Calculated properties

- Ag2ZnFeF7 weberite: r2SCAN+U Pugh's ductility index (B/G) 3.00, compressional wave velocity 4.73 km s⁻¹, transverse sound velocity 2.27 km s⁻¹, average sound velocity 2.56 km s⁻¹, θD 321 K, κL,min 0.92 W/(m·K)